Within PBE0-D3(BJ)//ωB97X-D3(BJ), gaseous SiCl3(NHtBu) (name: (tert-butylamino)trichlorosilane) (remark: not checked against measurements) is found to have a vertical ionization potential of 9.23 eV, an AIE of 8.69 eV, an EA_adiab of 0.32 eV and a VDE of the anion of 2.46 eV.

Within scalar-relativistic r2SCAN, an isolated pair of neutral Fe and Tl atoms (lowest electronic state found, positive if the Tl end is positive) is found to have a μ at 1.4 Å separation of -0.92 D, a μ at 1.5 Å separation of -0.65 D, a μ at 1.6 Å separation of -0.10 D, a μ at 1.8 Å separation of -0.16 D, a μ at 2 Å separation of 0.29 D and a μ at 2.2 Å separation of 0.03 D.

A Cl atom (bonded to Si; accepting an H bond from O) of intact adsorbed SiCl4 on hydroxylated monoclinic HfO2(-111), with 2.3 terminal OH and 2.3 bridging OH per nm² (coverage 0.76 per nm²) was studied in r2SCAN on r2SCAN+rVV10 geometries (remark: at best metastable, as a reacted form is lower), where its ground-state QTAIM charge of Cl equals -0.74 e, its Bader charge of Cl with the core hole (hole charge included) equals 0.01 e and its ΔN_Bader of the adsorbate (core-hole state minus ground state, overestimates charge transfer) equals 0.14.

the Σ41 (443)[1-10] symmetric tilt grain boundary in CsCl-type RhAl was studied in r2SCAN + Landauer transport (remark: this method missed its lab check on pure metals' clean boundaries; a lower structure may exist), where its specific resistance equals 3.90 fΩ m², its mean electron reflection probability equals 62.1 % and its specific Landauer conductance (per unit area) equals 0.1592 ×10¹⁵ S/m².

Within r2SCAN + Boltzmann transport with a constant relaxation time, Y5Ru2 [C2/c] (r2SCAN structure, axes b < c < a) (remark: this method missed its lab check on Hall coefficients for a constant mean free path) is found to have an orientationally averaged weak-field ordinary Hall coefficient at 295 K of -11.4 ×10⁻¹⁰ m³/C.

Within HSE06 on r2SCAN geometries, a Ga atom (bonded to 5 O; 3.13 Å from the defect) at an O vacancy (charge 0; the missing O was bonded to 3 Ga; nearest metals Ga at 1.5 Å, Ga at 1.7 Å, Ga at 2.3 Å, Ga at 3.1 Å and Zn at 3.1 Å) in amorphous phase of In-Ga-Zn-O with 1:4:1 cation stoichiometry (remark: such values missed their lab check; a learned potential made the glass) is found to have a ⁷¹Ga C_Q of 18.8 MHz.

Within LAK on r2SCAN geometries, a Zn atom (bonded to 4 O; 3.72 Å from the defect) at an O vacancy holding two H (charge 0; as two H on metals; the missing O was bonded to 2 Ga and 2 Zn; nearest metals Ga at 1.9 Å, Zn at 2.3 Å, Zn at 2.7 Å, Zn at 3.0 Å and Ga at 3.0 Å) in amorphous Ga-Zn-O with Ga:Zn = 1:1 (remark: such values missed their lab check; a learned potential made the glass) is found to have an electric quadrupole interaction constant C_Q(⁶⁷Zn) of -13.2 MHz.

a shorted capacitor of polar (Pca21) ZrO2 (001) between Ir(111) electrodes (8 cation planes thick, fcc Ir strained to fit the film, abrupt single-domain model, polarization counted from cubic fluorite, at the interface that the polarization points away from) was studied in r2SCAN+rVV10 (remark: not checked against measurements; the electrode is strained by up to 6.2%; the film reconstructed here), where its areal density of O(film)–Ir(electrode) contacts equals 7.5 per nm², its smallest interatomic separation between film-side O and electrode-side Ir equals 1.97 angstrom, its average contact length d_avg from oxygen in the film to iridium in the electrode equals 2.01 angstrom, its areal density of Zr(film)–Ir(electrode) contacts equals 22.5 per nm², its smallest interatomic separation between film-side Zr and electrode-side Ir equals 3.12 angstrom and its average contact length d_avg from zirconium in the film to iridium in the electrode equals 3.52 angstrom.

An O atom (bonded to 2 Al at 1.75 to 1.81 Å and 1 Zr at 2.11 Å; 2.2 Å from the defect's centre; 1.2 Å into the amorphous Al2O3 from the interface) at interstitial H (charge -1; 0.1 Å into the amorphous Al2O3 from the interface) in a stack of a-ZrO2-coated a-Al2O3 was studied in r2SCAN ΔSCF on HSE06 geometries (remark: atoms' shifts narrowly missed their lab check; one small model of the interface), where its E_B(O 1s, with defect) − E_B(O 1s, same atom without defect) equals -0.71 eV.

The reaction N-H* + HfCl4 → N-HfCl3* + HCl at a full inhibitor layer of benzoic acid (bound by PhCOOH + NH2* → C7H5O2* + NH3; 4.3 per nm²), less one molecule per cell, on amorphous Si3N4, surface groups: 4.3 NH2/nm² + 4.3 NH/nm² (1.16 nm² slab cell, gas phase at 10 Pa) was studied in transition-state theory on rev-vdW-DF2//r2SCAN+rVV10 (remark: not checked against measurements; its edge-sharing tetrahedra may be unusually reactive; one patch of a glass that a learned potential made; the slab has a lower form; with estimated vibrations), where its Arrhenius activation energy referenced to the adsorbed state at 250 °C equals 1.64 eV, its log k (base 10, k in s⁻¹) for the surface reaction from the adsorbed state at 250 °C equals -5.0, its log10 k_r (reverse reaction, k_r in s⁻¹) at 250 °C equals 11.0 and its log10 of the reactive sticking coefficient at 250 °C equals -17.7.

Within harmonic transition-state theory on rev-vdW-DF2, the reaction Ru(dmbd)(CO)3* → Ru(dmbd)(CO)2* + CO* on Ru(0001) precovered with 3.8 NH per nm² (1.59 nm² cell, dmbd: 2,3-dimethylbutadiene) (remark: this method missed its lab check on clean surfaces' barriers; may be too fast, as any rise to the separated fragments isn't counted) is found to have a log10 k_fwd (s⁻¹) at 200 °C of 10.4, a log10 k_fwd (s⁻¹) at 300 °C of 10.9, a log10 k_fwd (s⁻¹) at 400 °C of 11.3 and a common logarithm of the reaction probability per surface collision from the gas phase at 300 °C, layer blocking not included of 0.0.

an unsupported (110) nanosheet comprising 8 cationic layers of orthorhombic Pca21-ZrO2 (polar c axis, bare surfaces) was studied in r2SCAN+rVV10 (remark: not checked against measurements), where its ⟨d_bond⟩ in cation layer 1 from the surface (both faces averaged) equals 2.075 angstrom, its ⟨d_bond⟩ in cation layer 2 from the surface (both faces averaged) equals 2.143 angstrom, its ⟨d_bond⟩ in cation layer 3 from the surface (both faces averaged) equals 2.144 angstrom and its ⟨d_bond⟩ in cation layer 4 from the surface (both faces averaged) equals 2.148 angstrom.